compound & symmetry & method & remark & result \\
\hline
trigonal Ga₅InAs₆ & P31m, #157 & SCAN+rVV10 & - & formation enthalpy -0.33 eV atom⁻¹ \\
Hf4Al2CB & P-3m1 & PBEsol & without LO-TO splitting & highest Γ-point phonon frequency 590 cm⁻¹ \\
cubic AuCa₂As & Fm-3m, #225 & AFQMC & - & cohesive energy 3.472 eV atom⁻¹ \\
rhombohedral ZnY₂GeO₆ & R-3, #148 & PBEsol & - & formation enthalpy -2.61 eV atom⁻¹ \\